DFT results

[r2SCAN+rVV10] hydroxylated (001) face of monoclinic-phase HfO2 with bridge-bonded OH at an areal density of 7.6 nm⁻², band of the bend of OH bonded to three Hf (the higher in wavenumber of 2 such; one mode per cell) at the reacting site before the step O-H* + O-HfCl3* → (O)2HfCl2* + HCl (earlier: HfCl4 binds at O-H and loses Cl as HCl; one surface proton had also moved), 1.1 nm² per periodic cell (remark: such values missed their lab check in r2SCAN+rVV10): vibrational frequency in the harmonic approximation = 798 1/cm
[r2SCAN on HSE06 geometries] α-quartz SiO2, germanium–magnesium defect pair (Ge(Si)–Mg(Si)), charge -1, spin 1/2, about C1 symmetry, nucleus: Ge with 4 O at 1.73 to 1.74 Å, part of the defect, 1.74 Å from the atom with the most spin (remark: HSE06, which gave the structure, may spread the hole too far; the isotropic part lacks core polarization): isotropic hyperfine coupling A_iso of the ⁷³Ge nucleus = 17.0 MHz, ⁷³Ge dipolar hyperfine constant T (A∥ = a_iso + 2T) = -0.29 MHz